First-principles data

CHGNet 0.3.0 (machine-learned potential) gives CrSnO<sub>4</sub> (P2<sub>1</sub>3) (in the WSnO<sub>4</sub> lattice) a frequency of the lowest Γ-point optical mode (negative values denote imaginary frequencies) of -37.35 1/cm.

rVV10 gives AlB2-type ScB<sub>2</sub> a frequency of the lowest Γ-point optical mode (negative values denote imaginary frequencies) of 408.5 1/cm.

rev-vdW-DF2 predicts that NbRu<sub>3</sub>B (Pm-3m) has a frequency of the lowest Γ-point optical mode (negative values denote imaginary frequencies) of 83.95 1/cm.

HSE06 gives SrPd<sub>2</sub>In (P6<sub>3</sub>/mmc) (uniaxial [11-20] strain of +1%) a frequency of the lowest Γ-point optical mode (negative values denote imaginary frequencies) of 35.12 1/cm.